Simulation summary

Formula & Space group & Functional & Conduction-band effective mass [mₑ] \\
\hline
lithium thulium scandium selenide (Li$_{3}$Tm$_{2}$ScSe$_{6}$) & C2/m & DFT (r2SCAN) & 0.54 \\
Tl$_{2}$H$_{2}$S & C2/m & r²SCAN+rVV10 & 0.34 \\
C$_{12}$H$_{16}$O$_{6}$ & P-1 & r²SCAN+rVV10 & 11.00 \\
lithium barium zirconium fluoride (Li$_{2}$BaZrF$_{8}$) & I-4 & DFT (r2SCAN) & 37.00 \\
Na4Tl3InO8 & R-3m & DFT (r2SCAN) & 0.28 \\
Sr2GdTaO6 & P21/c & DFT (r2SCAN) & 0.82 \\
Fe6Ti4O15 & P-1 & r²SCAN+U & 14.00 \\
NiV(BO$_{3}$)$_{2}$ & P-1 & r²SCAN+U & 16.00 \\
Cs2SeBr6 & Fm-3m & r²SCAN+rVV10 & 0.42 \\
CsK(ClO4)2 & R-3m & DFT (r2SCAN) & 0.58 \\
Cs2 Cu2 Se4 U1 & #12 & r²SCAN+rVV10 & 9.80 \\
barium titanium tantalum oxide (Ba$_{3}$Ti$_{4}$Ta$_{4}$O$_{21}$) & C2/c & DFT (r2SCAN) & 0.83 \\
NpOCl$_{3}$ & P4$_{2}$/mnm & r²SCAN+rVV10 & 7.60 \\
RaAm(PO4)2 & C2/c & DFT (r2SCAN) & 5.80 \\
C$_{4}$H$_{20}$FO$_{4}$P & I4$_{1}$/a & r²SCAN+rVV10 & 0.55 \\
Rb$_{2}$UO$_{2}$Se$_{2}$ & C2/m & r²SCAN+rVV10 & 9.50 \\
C$_{2}$H$_{7}$FeO$_{8}$P & P2$_{1}$/c & r²SCAN+U+rVV10 & 20.00 \\
Zr$_{3}$TeI$_{7}$ & P3m1 & r²SCAN+rVV10 & 4.10 \\
strontium silver sulfide (SrAg$_{2}$S$_{2}$) & I4$_{1}$/amd & DFT (r2SCAN) & 0.38 \\
Cd4BeTe5 & I-4 & r²SCAN+rVV10 & 0.13 \\
TmBi$_{2}$O$_{4}$I & P4/mmm & DFT (r2SCAN) & 0.24 \\
cesium strontium fluoride (Cs$_{3}$Sr$_{2}$F$_{7}$) & I4/mmm & DFT (r2SCAN) & 0.52 \\
cesium lithium gallium oxide (Cs$_{2}$Li$_{3}$GaO$_{4}$) & Ibam & DFT (r2SCAN) & 0.47 \\
C$_{4}$H$_{5}$O$_{3}$F$_{3}$ & C2 & r²SCAN+rVV10 & 28.00 \\
potassium trivanadate & P2$_{1}$/m & DFT (r2SCAN) & 3.30 \\
K3Tl3MnO8 & R-3m & DFT (r2SCAN) & 0.44 \\
TlMnFe2Cl8 & P1 & r²SCAN+U+rVV10 & 12.00 \\
BaAg(SO$_{4}$)$_{2}$ & P-1 & DFT (r2SCAN) & 14.00 \\
lorandite (TlAsS$_{2}$) & - & r²SCAN+rVV10 & 0.64 \\
potassium silver sulfide (KAg$_{3}$S$_{2}$) & Fd-3m & DFT (r2SCAN) & 0.30 \\
lanthanum sesquiselenide & P2$_{1}$/m & r²SCAN+rVV10 & 0.57 \\
C17H14CuN5S & P-1 & r²SCAN+rVV10 & 3.90 \\